According to DFT-r2SCAN, La₂Rh₃IrGa₄ (#115) has a states at the Fermi level of 0.44 per eV per atom.
At the DFT-r2SCAN level, YNbNi10 (Pmmm) shows a states at the Fermi level of 0.78 per eV per atom.
According to r2SCAN+rVV10, Ba₂RhCuN (#123) has a states at the Fermi level of 0.40 per eV per atom.
At the DFT-r2SCAN level, Ru₂TaGe (#139) shows a states at the Fermi level of 0.34 per eV per atom.
At the DFT-r2SCAN level, BaPdPtGa₂ (#129) shows a states at the Fermi level of 0.54 per eV per atom.
According to DFT-r2SCAN, VPt8Ga2 (C2/m) has a states at the Fermi level of 0.82 per eV per atom.
According to DFT-r2SCAN, MgTa₂Ru₅B₂ (#127) has a states at the Fermi level of 0.51 per eV per atom.
According to DFT-r2SCAN, La₂Pt₂Al (#15) has a states at the Fermi level of 0.63 per eV per atom.
At the DFT-r2SCAN level, La6Ga2Si (Immm) shows a states at the Fermi level of 0.91 per eV per atom.
At the DFT-r2SCAN level, ScMnRu (Imma) shows a states at the Fermi level of 0.71 per eV per atom.
At the DFT-r2SCAN level, La2MnIr3Ge4 (P-4m2) shows a states at the Fermi level of 0.56 per eV per atom.
At the DFT-r2SCAN level, YNi₃Ge₂ (#12) shows a states at the Fermi level of 0.50 per eV per atom.
At the DFT-r2SCAN level, LaIrGe₂ (#63) shows a states at the Fermi level of 0.45 per eV per atom.
At the DFT-r2SCAN level, La₂Mg₄IrPt (#38) shows a states at the Fermi level of 0.58 per eV per atom.
According to DFT-r2SCAN, Ti3Cr3Si5 (C2/m) has a states at the Fermi level of 0.53 per eV per atom.
At the DFT-r2SCAN level, Ti₂Ta₃Ge₃ (#193) shows a states at the Fermi level of 0.87 per eV per atom.